Relaxed structures from a DFT study of a Si vacancy near the interface of HfO2/SiO2 on Si(110)

They can include metastable forms and reference structures, such as a clean host or a free molecule. Learned potentials proposed many of the starting structures, and made any amorphous part.

A periodic cell (H4Hf34O130Si121), relaxed in r2SCAN:
289
Lattice="10.8885 0 0 0 11.549 0 -0.6497 0.8591 35.8661" pbc="T T T"
Si 8.098 6.067 0.225
Si 6.745 8.037 0.186
Si 6.746 4.043 0.268
Si 2.318 9.897 0.434
Si 7.911 10.104 0.353
Si 1.137 0.346 0.539
Si 6.49 0.43 0.515
Si 8.076 2.119 0.473
Si 2.583 2.186 0.456
Si 0.994 3.895 0.476
Si 3.733 6.135 1.887
Si 5.258 4.244 2.143
Si 5.264 7.982 2.081
Si 0.002 8.216 2.066
Si 9.44 6.218 2.191
Si 3.86 9.884 2.235
Si 3.922 2.295 2.347
Si 9.321 9.98 2.272
Si 5.152 0.305 2.377
Si 10.691 0.342 2.433
Si 9.376 2.266 2.392
Si 10.666 4.204 2.414
Si 2.54 6.13 4.028
Si 6.611 4.248 4.115
Si 8.031 6.145 4.121
Si 1.14 8.039 4.127
Si 6.571 7.99 4.094
Si 6.61 0.295 4.22
Si 2.524 2.28 4.235
Si 7.91 2.262 4.21
Si 2.553 9.907 4.208
Si 7.954 9.908 4.185
Si 1.228 0.307 4.258
Si 1.188 4.213 4.263
Si 3.872 6.097 6.027
Si 5.259 0.313 6.133
Si 10.684 0.307 6.112
Si 3.922 2.258 6.12
Si 9.323 2.251 6.127
Si 5.269 4.2 6.066
Si 9.33 6.103 6.093
Si 5.256 7.995 6.055
Si 10.712 8.007 6.094
Si 3.92 9.927 6.125
Si 9.324 9.915 6.118
Si 10.696 4.181 6.176
Si 1.194 0.297 7.994
Si 2.553 2.233 8.041
Si 6.612 4.157 8.016
Si 2.552 6.063 8.022
Si 7.971 6.084 8.012
Si 1.199 8.001 8.021
Si 6.585 7.985 7.998
Si 7.951 9.907 8.047
Si 6.612 0.307 8.052
Si 7.979 2.235 8.077
Si 1.18 4.148 8.106
Si 2.556 9.922 8.052
Si 10.678 0.266 9.851
Si 9.391 6.082 9.889
Si -0.157 8.003 9.944
Si 5.227 7.97 9.931
Si 5.248 0.292 9.971
Si 3.868 2.224 10
Si 9.38 2.21 9.998
Si 5.288 4.114 9.973
Si 3.89 6.017 10
Si 3.887 9.913 10.022
Si 9.329 9.9 9.963
Si -0.182 4.157 10.051
Si 1.103 11.804 11.743
Si 2.348 2.242 11.838
Si 6.829 4.093 11.793
Si 8.071 6.066 11.791
Si 6.678 7.947 11.771
Si 6.648 0.294 11.855
Si 1.226 7.944 11.86
Si 8.013 9.892 11.937
Si 8.093 2.128 11.98
Si 2.527 6.014 11.971
Si 2.511 9.919 11.973
Si 1.007 4.142 12.115
Si 5.346 4.158 13.524
Si 5.139 0.502 13.62
Si 3.808 2.4 13.594
Si 5.365 8.057 13.682
Si -0.137 11.754 13.707
Si 9.268 6.049 13.802
Si 4.042 6.064 13.801
Si -0.084 7.833 13.777
Si 9.472 9.733 13.844
Si 4.091 9.983 13.762
Si 9.214 1.938 14.123
Si 10.428 4.039 14.158
O 1.231 11.867 14.683
H 5.859 0.783 14.867
H 8.277 6.278 14.892
O 6.344 8.354 14.97
O 3.258 2.836 15.125
O 5.608 4.007 15.197
O 0.837 7.838 15.177
O 3.481 5.529 15.296
O 8.743 9.365 15.288
O 8.248 1.496 15.418
O 3.861 9.761 15.393
O 0.246 4.257 15.665
Si 4.082 4.082 15.847
Si 7.263 9.251 15.945
O 6.828 10.811 16.111
Si 1.238 11.548 16.258
O 0.413 10.164 16.411
Si 7.616 0.593 16.638
Si 0.92 8.634 16.574
Si 3.44 9.935 16.922
O 0.482 1.168 17.014
O 2.675 11.369 16.967
Si -0.131 4.509 17.208
O 2.418 8.693 17.193
O 4.032 3.953 17.439
O 9.401 5.391 17.367
O 7.187 8.517 17.371
O 6.541 1.424 17.548
O -0.043 8.009 17.685
O 8.781 11.635 17.653
O 1.064 5.252 18.015
O 10.412 3.177 18.054
O 4.524 9.935 18.128
Si 0.469 1.933 18.414
Si 8.646 5.753 18.729
O 7.054 5.882 18.664
O 1.934 2.31 19.016
Si 6.527 1.792 19.134
O 8.99 7.329 19.177
Hf 6.859 7.932 19.199
Si 10.493 7.996 19.242
O 7.33 3.151 19.377
Hf 3.658 3.71 19.358
Hf 9.126 11.119 19.511
Si 1.255 5.536 19.623
O -0.111 1.007 19.652
O 4.783 7.897 19.679
Si 4.239 9.475 19.681
O 5.014 2.05 19.762
O 2.841 5.563 19.863
O 7.728 9.603 19.93
O 7.266 0.596 19.997
O 0.595 6.98 20.007
O 10.393 9.435 19.978
O 9.003 4.986 20.111
O 2.743 9.786 20.153
O 0.578 4.361 20.5
O 5.032 4.773 20.513
Hf 7.005 4.541 20.752
O 5.247 10.105 20.778
O 6.711 6.722 21.048
Hf 1.625 1.442 21.078
O 3.004 2.939 21.147
Hf 4.507 6.627 21.446
Hf 6.932 10.75 21.648
O 9.055 11.268 21.551
O 3.187 12.009 21.815
Hf 10.099 4.647 21.95
Hf 4.595 2.088 21.995
O 3.1 7.939 22.037
O 0.738 11.179 21.998
O 6.393 3.044 22.085
O 9.549 7.422 22.121
Hf 2.497 9.971 22.165
Hf 10.011 9.41 22.253
O 8.075 5.009 22.545
O 5.656 11.989 22.649
O 9.448 2.862 22.72
O 7.826 9.207 22.677
O 1.023 2.146 22.827
O 3.424 5.546 22.815
Hf 7.743 7.096 22.858
O 0.531 5.522 23.023
O 0.959 8.751 22.962
Hf 10.152 0.862 23.233
O 5.618 7.373 23.16
Hf 1.799 6.948 23.477
O 3.774 2.862 23.742
Hf 7.579 2.864 23.776
O 3.772 9.962 23.804
O 8.217 0.919 23.851
O 9.854 10.485 23.915
O 5.997 4.618 24.491
Hf 4.034 4.816 24.562
O 6.265 10.086 24.637
Hf 4.942 11.634 24.585
Hf 1.92 2.272 24.75
Hf 4.886 8.45 24.697
O 6.058 1.811 24.846
O 8.355 6.607 24.783
O 3.345 7.06 24.866
O 0.18 1.153 25.019
O 3.111 0.728 25.257
O 2.126 4.247 25.311
O 0.727 6.78 25.39
Hf 8.265 10.48 25.354
O 7.977 3.442 25.677
O 9.639 9.097 25.937
O 5.897 7.027 26.049
Hf 7.166 5.362 26.062
Hf 9.813 7.24 26.141
O 8.867 11.967 26.447
O 5.201 11.719 26.649
O 3.95 5.384 26.705
O 4.564 9.18 26.691
Hf 6.453 2.237 26.779
Hf 1.804 5.668 26.842
O 1.626 1.994 26.879
O 7.376 9.825 27.05
Hf -0.125 12.003 27.032
O 4.418 2.496 27.25
Hf 3.253 0.723 27.439
O 8.587 6.07 27.383
O 1.712 10.779 27.386
O 6.288 4.154 27.47
O 0.176 4.65 27.561
Hf 4.547 7.309 27.555
O 2.512 7.509 27.674
O -0.095 7.359 28.006
Hf 5.806 10.215 28.004
Hf 1.139 8.982 28.289
O -0.437 1.706 28.444
O 10.32 10.346 28.437
O 6.729 1.298 28.492
Hf 4.432 4.14 28.453
O 2.486 4.509 28.508
Hf 1.06 2.981 28.641
Hf 9.787 5.589 29.014
O 5.533 8.457 29.008
O 5.033 6.001 29.087
O 4.228 11.351 29.079
O 2.601 1.756 29.303
O 7.922 11.063 29.725
O 8.265 4.531 29.765
Si 9.447 10.492 29.806
Si 7.226 0.972 29.988
O 0.162 4.169 30.1
O 1.775 8.937 30.095
O 4.705 3.199 30.313
O 9.28 9.037 30.396
O 8.283 2.045 30.531
Hf 4.009 1.031 30.67
O 9.775 6.623 30.695
Hf 5.527 7.158 30.707
O 10.322 11.407 30.789
O 5.952 0.797 30.961
Si 8.191 3.579 31.062
O 4.034 8.233 31.348
O 7.347 7.525 31.386
Si 8.944 7.818 31.383
Si 2.438 8.332 31.461
O 0.475 2.085 31.631
Si 0.098 3.662 31.653
Si 5.236 3.942 31.704
O 4.953 5.508 31.717
O 1.802 6.861 31.744
O 6.824 3.723 31.907
O 9.441 3.837 32.09
Si -0.291 12.274 32.096
O 3.171 11.651 32.236
O 1.296 4.378 32.477
O 2.056 9.274 32.707
O 4.4 3.036 32.789
O 9.217 1.048 32.878
O 9.477 8.274 32.879
Si 1.326 5.926 32.964
O 0.682 11.464 33.081
Si 2.15 10.808 33.194
O -0.231 6.093 33.383
Si 9.944 7.337 34.121
O 2.215 6.272 34.299
Si 4.339 3.07 34.418
Si 8.957 1.201 34.461
H 5.222 8.909 34.839
O 2.427 10.678 34.821
O 8.108 2.525 34.875
O 2.797 3.104 34.91
O 5.12 4.433 34.861
O 8.602 6.909 34.905
O 8.251 11.37 34.947
O 5.003 1.703 34.994
O -0.47 1.403 35.102
O 0.251 7.81 35.178
H 10.222 4.405 35.301
Si 1.434 6.709 35.706

A periodic cell (H4Hf34O130Si121, charge -1, net moment 1 μB), relaxed in r2SCAN:
289
Lattice="10.8885 0 0 0 11.549 0 -0.6497 0.8591 35.8661" pbc="T T T"
Si 6.73 8.002 0.206
Si 6.746 4.016 0.292
Si 8.085 6.035 0.26
Si 2.5 9.88 0.272
Si 7.907 10.066 0.362
Si 1.201 0.252 0.542
Si 6.488 0.398 0.523
Si 8.076 2.082 0.492
Si 2.56 2.166 0.457
Si 0.986 3.9 0.496
Si 3.711 6.13 1.909
Si 5.248 7.971 2.103
Si 10.812 8.036 2.082
Si 5.234 4.222 2.157
Si 3.857 9.886 2.208
Si 3.908 2.267 2.347
Si 9.361 6.13 2.269
Si 9.314 9.864 2.287
Si 10.702 0.225 2.417
Si 5.154 0.285 2.396
Si 9.39 2.167 2.404
Si 10.63 4.136 2.43
Si 2.504 6.1 4.043
Si 6.567 4.18 4.143
Si 6.554 7.949 4.111
Si 1.068 7.983 4.13
Si 6.595 0.26 4.241
Si 2.5 2.231 4.234
Si 7.903 2.211 4.217
Si 7.965 6.067 4.162
Si 2.515 9.842 4.172
Si 7.933 9.874 4.183
Si 1.21 0.25 4.258
Si 1.169 4.167 4.266
Si 3.845 6.054 6.032
Si 5.221 0.267 6.136
Si 10.665 0.262 6.112
Si 3.881 2.207 6.132
Si 9.312 2.211 6.134
Si 5.224 4.141 6.082
Si 9.309 6.062 6.106
Si 5.226 7.954 6.059
Si 10.699 7.966 6.118
Si 3.879 9.876 6.102
Si 9.303 9.871 6.118
Si 10.678 4.143 6.183
Si 1.167 0.254 7.996
Si 6.586 4.117 8.018
Si 2.53 6.029 8.031
Si 7.947 6.044 8.018
Si 6.562 7.948 7.998
Si 1.171 7.964 8.043
Si 2.533 9.882 8.046
Si 7.928 9.87 8.045
Si 6.583 0.266 8.051
Si 2.52 2.191 8.051
Si 7.954 2.195 8.074
Si 1.16 4.114 8.113
Si 9.365 6.049 9.895
Si 5.207 7.939 9.932
Si 10.652 11.781 9.851
Si 5.228 0.26 9.974
Si 3.847 2.191 10.003
Si 9.356 2.178 9.994
Si 5.267 4.082 9.976
Si 3.871 5.986 10.003
Si -0.181 7.969 9.959
Si 3.866 9.882 10.015
Si 9.304 9.867 9.963
Si 10.682 4.126 10.052
Si 1.082 11.778 11.738
Si 2.33 2.215 11.842
Si 6.809 4.066 11.794
Si 8.05 6.04 11.798
Si 6.659 7.921 11.772
Si 1.205 7.915 11.867
Si 7.992 9.867 11.936
Si 6.628 11.817 11.859
Si 8.073 2.103 11.976
Si 2.51 5.987 11.974
Si 2.486 9.891 11.963
Si 0.989 4.116 12.112
Si 5.329 4.133 13.524
Si 5.116 0.475 13.621
Si 3.787 2.376 13.6
Si 5.346 8.038 13.677
Si 4.062 9.959 13.747
Si -0.156 11.739 13.7
Si 4.026 6.04 13.8
Si 9.252 6.032 13.807
Si -0.1 7.818 13.778
Si 9.455 9.718 13.834
Si 9.199 1.927 14.11
Si 10.418 4.024 14.149
O 1.213 11.861 14.681
H 5.821 0.738 14.881
H 8.268 6.255 14.906
O 6.319 8.354 14.971
O 3.245 2.813 15.139
O 5.597 3.985 15.2
O 0.82 7.84 15.184
O 3.469 5.51 15.303
O 8.729 9.358 15.288
O 8.228 1.492 15.411
O 3.825 9.736 15.382
O 0.24 4.246 15.662
Si 4.073 4.063 15.846
Si 7.249 9.243 15.937
O 6.819 10.802 16.13
Si 1.23 11.551 16.253
O 0.399 10.172 16.426
Si 7.605 0.594 16.63
Si 0.903 8.64 16.574
Si 3.424 9.928 16.911
O 0.489 1.178 17.017
O 2.67 11.367 16.959
Si -0.128 4.513 17.2
O 2.395 8.695 17.207
O 4.031 3.943 17.442
O 9.405 5.398 17.367
O 7.178 8.5 17.361
O 6.531 1.427 17.544
O 8.778 11.654 17.649
O -0.066 8.014 17.681
O 1.067 5.263 18.004
O 10.42 3.189 18.061
O 4.514 9.929 18.112
Si 0.478 1.944 18.414
Si 8.648 5.76 18.725
O 7.056 5.886 18.662
O 1.942 2.32 19.021
Si 6.525 1.804 19.126
O 8.986 7.335 19.184
Hf 6.859 7.94 19.189
Si 10.488 8.005 19.239
O 7.326 3.166 19.363
Hf 3.662 3.718 19.358
Hf 9.133 11.138 19.5
Si 1.262 5.55 19.609
O -0.102 1.018 19.652
O 4.782 7.903 19.676
Si 4.234 9.48 19.667
O 5.017 2.06 19.766
O 2.847 5.577 19.853
O 7.73 9.622 19.897
O 7.273 0.614 19.989
O 0.6 6.993 19.996
O 10.394 9.446 19.973
O 9.007 4.993 20.107
O 2.742 9.798 20.151
O 0.588 4.378 20.492
O 5.036 4.783 20.515
Hf 7.01 4.552 20.745
O 5.247 10.118 20.754
O 6.715 6.726 21.041
Hf 1.633 1.457 21.081
O 3.012 2.952 21.152
Hf 4.513 6.639 21.442
O 9.056 11.285 21.543
Hf 6.934 10.756 21.619
O 3.198 12.024 21.812
Hf 10.112 4.669 21.94
Hf 4.605 2.104 22.001
O 3.109 7.958 22.033
O 0.746 11.192 21.996
O 6.406 3.057 22.076
O 9.564 7.427 22.107
Hf 10.017 9.421 22.234
Hf 2.511 9.988 22.164
O 8.086 5.02 22.549
O 7.827 9.206 22.624
O 5.677 11.999 22.635
O 9.47 2.876 22.696
O 1.039 2.156 22.835
O 3.429 5.565 22.815
Hf 7.753 7.116 22.842
O 0.546 5.536 23.016
O 0.967 8.769 22.955
O 5.628 7.398 23.146
Hf 10.165 0.874 23.236
Hf 1.808 6.967 23.472
O 3.78 2.889 23.741
Hf 7.602 2.9 23.76
O 3.8 9.99 23.794
O 8.253 0.963 23.884
O 9.836 10.484 23.895
O 6.005 4.666 24.477
Hf 4.04 4.839 24.566
O 6.305 10.102 24.63
Hf 4.994 11.657 24.585
Hf 4.903 8.473 24.683
O 6.071 1.859 24.803
Hf 1.941 2.285 24.755
O 8.37 6.689 24.776
O 3.359 7.095 24.853
O 0.212 1.133 25.016
O 3.157 0.748 25.257
O 2.128 4.266 25.311
O 0.735 6.801 25.378
Hf 8.303 10.5 25.383
O 7.991 3.493 25.659
Hf 7.186 5.416 26.044
O 5.903 7.061 26.04
O 9.733 9.168 25.977
Hf 9.839 7.297 26.143
O 8.901 11.979 26.474
O 5.294 11.773 26.645
Hf 6.461 2.308 26.748
O 3.943 5.418 26.696
O 4.576 9.214 26.681
Hf 1.799 5.691 26.847
O 1.638 2.009 26.872
O 7.406 9.788 27.042
Hf -0.083 12.006 27.044
O 4.428 2.547 27.203
Hf 3.295 0.759 27.424
O 6.277 4.233 27.433
O 8.61 6.112 27.367
O 1.755 10.804 27.398
Hf 4.551 7.327 27.549
O 0.184 4.652 27.554
O 2.528 7.539 27.665
O -0.05 7.364 27.993
Hf 5.827 10.205 27.985
Hf 1.167 9.009 28.302
Hf 4.437 4.166 28.449
O 6.802 1.536 28.506
O -0.397 1.703 28.461
O 2.494 4.542 28.506
O 10.363 10.35 28.467
Hf 1.071 3.006 28.651
Hf 9.798 5.623 29.016
O 5.544 8.47 29
O 4.308 11.4 29.032
O 5.016 6.026 29.087
O 2.663 1.807 29.254
O 7.971 11.17 29.611
O 8.274 4.579 29.774
Si 9.461 10.537 29.816
Si 7.297 1.07 29.959
O 0.177 4.223 30.092
O 1.786 8.96 30.109
O 4.735 3.254 30.314
O 9.181 9.112 30.432
Hf 4.098 1.108 30.617
O 8.361 2.1 30.568
O 9.787 6.704 30.657
Hf 5.521 7.17 30.718
O -0.55 11.428 30.813
O 6.031 0.849 30.928
Si 8.218 3.635 31.082
O 4.048 8.267 31.342
O 7.341 7.509 31.389
Si 8.928 7.853 31.396
Si 2.454 8.388 31.495
O 0.471 2.142 31.586
Si 0.118 3.722 31.653
Si 5.25 3.973 31.731
O 4.949 5.535 31.734
O 1.806 6.934 31.803
O 6.843 3.766 31.912
Si -0.256 0.773 32.105
O 9.466 3.915 32.1
O 3.24 11.721 32.104
O 1.323 4.43 32.465
O 2.123 9.38 32.711
O 4.42 3.043 32.792
O 9.259 1.062 32.904
O 9.45 8.278 32.894
Si 1.326 5.969 33.005
Si 2.268 10.931 33.145
O 0.787 11.565 33.053
O -0.245 6.108 33.371
Si 9.925 7.338 34.142
O 2.201 6.287 34.346
Si 4.34 3.058 34.434
Si 8.974 1.171 34.493
O 2.72 10.959 34.704
O 8.128 2.501 34.895
O 2.797 3.1 34.912
O 5.13 4.418 34.867
O 8.593 6.899 34.932
H 5.201 8.85 34.862
O 8.234 11.344 34.941
O 5.011 1.692 34.996
O -0.46 1.337 35.14
O 0.244 7.823 35.156
H 10.226 4.418 35.306
Si 1.408 6.742 35.757

A periodic cell (H4Hf34O130Si121), relaxed in r2SCAN:
289
Lattice="10.8885 0 0 0 11.549 0 -0.6497 0.8591 35.8661" pbc="T T T"
Si 8.071 6.095 0.221
Si 6.743 8.07 0.227
Si 6.769 4.044 0.275
Si 0.966 3.878 0.404
Si 7.933 10.116 0.383
Si 6.514 0.441 0.54
Si 8.101 2.13 0.495
Si 2.587 2.198 0.462
O 3.088 6.294 0.546
Si 2.291 9.865 0.46
Si 1.163 0.344 0.561
Si 3.916 6.148 2.01
Si 0.059 8.253 2.035
Si 5.333 4.215 2.182
Si 9.481 6.25 2.154
Si 5.339 8.036 2.157
Si 3.869 9.887 2.244
Si 9.357 9.999 2.288
Si 5.16 0.311 2.386
Si 10.712 0.372 2.447
Si 3.937 2.306 2.354
Si 9.406 2.3 2.409
Si 10.706 4.235 2.385
Si 6.672 4.258 4.144
Si 2.58 6.145 4.051
Si 8.085 6.165 4.109
Si 6.64 8.021 4.142
Si 1.174 8.056 4.119
Si 6.634 0.311 4.225
Si 2.551 2.297 4.245
Si 7.951 2.27 4.233
Si 2.579 9.926 4.223
Si 8.005 9.94 4.21
Si 1.253 0.326 4.27
Si 1.218 4.232 4.252
Si 3.91 6.114 6.047
Si 5.291 0.33 6.143
Si 10.725 0.325 6.132
Si 3.955 2.276 6.127
Si 9.36 2.262 6.146
Si 5.305 4.217 6.079
Si 9.368 6.118 6.092
Si 5.291 8.013 6.075
Si 10.747 8.023 6.092
Si 3.951 9.943 6.135
Si 9.366 9.938 6.138
Si 10.73 4.196 6.172
Si 1.233 0.314 8.008
Si 2.589 2.251 8.049
Si 6.643 4.172 8.028
Si 2.583 6.078 8.035
Si 8.002 6.099 8.011
Si 1.23 8.016 8.022
Si 6.618 8.001 8.014
Si 6.642 0.322 8.062
Si 8.009 2.25 8.089
Si 1.212 4.163 8.106
Si 2.589 9.935 8.062
Si 7.982 9.923 8.059
Si 10.707 0.281 9.859
Si 9.42 6.094 9.888
Si -0.129 8.017 9.945
Si 5.255 7.983 9.941
Si 5.277 0.305 9.979
Si 3.899 2.239 10.009
Si 9.409 2.224 10.007
Si 5.318 4.129 9.985
Si 3.919 6.03 10.012
Si 3.917 9.926 10.031
Si 9.358 9.915 9.973
Si -0.153 4.17 10.05
Si 2.374 2.256 11.842
Si 6.856 4.105 11.803
Si 8.098 6.077 11.79
Si 6.706 7.957 11.774
Si 1.129 11.817 11.752
Si 6.674 0.305 11.864
Si 1.252 7.955 11.861
Si 8.039 9.903 11.944
Si 8.118 2.14 11.985
Si 2.551 6.024 11.979
Si 2.534 9.931 11.977
Si 1.031 4.154 12.117
Si 5.372 4.169 13.535
Si 5.16 0.511 13.627
Si 3.832 2.411 13.598
Si 5.386 8.065 13.678
Si -0.117 11.764 13.711
Si 4.063 6.072 13.808
Si 9.292 6.057 13.8
Si -0.062 7.841 13.774
Si 9.496 9.742 13.849
Si 4.113 9.991 13.764
Si 9.232 1.947 14.126
Si 10.448 4.046 14.157
O 1.249 11.877 14.688
H 5.87 0.798 14.877
H 8.299 6.289 14.889
O 6.368 8.358 14.963
O 3.278 2.847 15.127
O 5.627 4.017 15.208
O 0.857 7.838 15.174
O 3.502 5.539 15.303
O 8.766 9.369 15.292
O 8.259 1.508 15.417
O 3.876 9.759 15.392
O 0.264 4.261 15.665
Si 4.099 4.091 15.855
Si 7.283 9.254 15.941
O 6.845 10.814 16.101
Si 1.253 11.549 16.261
O 0.429 10.163 16.405
Si 7.622 0.601 16.632
Si 0.933 8.633 16.572
Si 3.453 9.933 16.92
O 0.491 1.161 17.022
O 2.691 11.368 16.967
Si -0.119 4.509 17.207
O 2.43 8.692 17.193
O 4.039 3.956 17.446
O 9.411 5.39 17.363
O 7.197 8.516 17.363
O 6.536 1.422 17.538
O 8.787 11.648 17.65
O -0.036 8.008 17.678
O 10.419 3.176 18.048
O 1.076 5.251 18.015
O 4.535 9.929 18.126
Si 0.472 1.932 18.418
O 7.055 5.881 18.645
Si 8.645 5.751 18.719
O 1.936 2.307 19.023
Si 6.517 1.788 19.126
O 8.99 7.327 19.168
Hf 6.855 7.928 19.186
Si 10.492 7.994 19.233
O 7.321 3.148 19.365
Hf 3.655 3.698 19.362
Hf 9.122 11.122 19.506
Si 1.257 5.536 19.624
O -0.112 1.01 19.656
O 4.777 7.886 19.67
Si 4.232 9.463 19.674
O 5.006 2.042 19.759
O 2.842 5.561 19.874
O 7.723 9.604 19.908
O 7.258 0.593 19.987
O 0.595 6.98 20
O 10.389 9.435 19.967
O 8.997 4.982 20.102
O 2.736 9.777 20.145
O 0.576 4.358 20.493
O 5.029 4.762 20.512
Hf 7.001 4.532 20.744
O 5.238 10.093 20.772
O 6.705 6.709 21.029
Hf 1.618 1.442 21.089
O 3.002 2.934 21.157
Hf 4.493 6.614 21.435
O 9.047 11.271 21.545
Hf 6.922 10.742 21.629
O 3.182 12.001 21.805
Hf 10.094 4.641 21.939
Hf 4.589 2.076 22.009
O 3.089 7.931 22.027
O 0.732 11.169 21.998
O 6.39 3.03 22.071
O 9.548 7.415 22.101
Hf 10.007 9.402 22.233
Hf 2.497 9.965 22.159
O 8.071 5 22.544
O 7.812 9.193 22.634
O 5.653 11.97 22.648
O 9.45 2.849 22.699
O 3.41 5.538 22.817
Hf 7.735 7.102 22.828
O 1.024 2.125 22.851
O 0.523 5.516 23.011
O 0.952 8.748 22.957
O 5.609 7.374 23.136
Hf 10.145 0.848 23.238
Hf 1.789 6.944 23.468
O 3.752 2.847 23.751
Hf 7.579 2.863 23.758
O 3.783 9.964 23.79
O 8.227 0.93 23.878
O 9.818 10.459 23.899
O 5.971 4.63 24.462
Hf 4.006 4.801 24.565
O 6.284 10.071 24.638
Hf 4.976 11.622 24.601
Hf 4.879 8.441 24.675
O 6.04 1.826 24.805
Hf 1.921 2.239 24.775
O 8.334 6.675 24.766
O 3.332 7.072 24.853
O 0.181 1.104 25.03
O 3.137 0.696 25.285
O 2.09 4.218 25.317
O 0.704 6.751 25.376
Hf 8.283 10.453 25.381
O 7.957 3.459 25.658
Hf 7.15 5.386 26.021
O 5.862 7.018 26.032
O 9.739 9.141 25.979
Hf 9.808 7.264 26.125
O 8.852 11.936 26.484
Hf 6.426 2.284 26.747
O 3.89 5.38 26.696
O 4.55 9.177 26.68
O 5.294 11.736 26.676
O 1.612 1.951 26.9
Hf 1.752 5.638 26.852
O 7.386 9.693 27.028
Hf -0.118 11.967 27.044
O 4.374 2.498 27.199
O 8.581 6.064 27.347
Hf 3.269 0.699 27.448
O 6.217 4.214 27.402
O 1.711 10.755 27.42
Hf 4.504 7.285 27.534
O 0.148 4.581 27.566
O 2.484 7.5 27.67
O -0.083 7.299 27.974
Hf 5.824 10.144 27.985
Hf 1.108 8.953 28.296
Hf 4.399 4.109 28.444
O 10.297 10.312 28.449
O -0.441 1.654 28.472
O 2.457 4.474 28.507
O 6.701 1.628 28.561
Hf 1.039 2.942 28.677
Hf 9.757 5.556 28.983
O 5.494 8.418 29.002
O 4.96 5.976 29.077
O 4.271 11.329 29.07
O 2.604 1.71 29.3
O 7.834 11.155 29.508
O 8.254 4.489 29.744
Si 9.32 10.493 29.739
Si 7.192 1.048 29.966
O 0.162 4.183 30.12
O 1.67 8.862 30.128
O 4.649 3.175 30.319
O 8.953 9.058 30.288
O 8.297 2.017 30.601
O 9.721 6.688 30.592
Hf 4.007 0.995 30.673
Hf 5.435 7.114 30.701
O 10.157 11.343 30.809
O 5.95 0.794 30.964
Si 8.167 3.57 31.064
Si 8.818 7.818 31.293
O 3.96 8.214 31.337
O 7.255 7.407 31.382
Si 2.367 8.289 31.494
O 0.409 2.062 31.562
Si 0.059 3.65 31.664
Si 5.189 3.923 31.7
O 4.859 5.479 31.724
O 1.77 6.819 31.848
O 6.784 3.74 31.874
O 9.404 3.84 32.095
Si -0.356 12.254 32.063
O 3.157 11.618 32.238
O 1.207 4.347 32.57
O 2.017 9.252 32.732
O 4.401 3.009 32.809
O 9.367 8.324 32.763
O 9.202 1.06 32.907
O 0.653 11.452 33.015
Si 1.196 5.912 33.066
Si 2.111 10.795 33.191
O -0.427 6.087 33.264
Si 9.796 7.364 33.996
Si 4.356 3.065 34.435
Si 8.984 1.195 34.49
O 8.467 6.972 34.812
O 2.359 10.679 34.823
O 8.144 2.52 34.912
O 2.815 3.119 34.923
O 5.125 4.439 34.876
H 5.189 8.959 34.904
O 5.026 1.706 35.018
O 0.124 7.821 35.024
O 8.275 11.365 34.977
O -0.432 1.374 35.109
H 10.166 4.287 35.301
Si 1.289 6.631 35.348
